DFT results

an index that was given by hand gives rhombohedral SnBi2S4 (R-3m) (gap: HSE06, wavelength: 365, period: 100, width: 30, height: 150) (remark: with an index that was given by hand) a wire-grid transmittance at 365 nm of 58 %, a film's refractive index n at 365 nm of 4.03 and a film's extinction coefficient k at 365 nm of 2.50.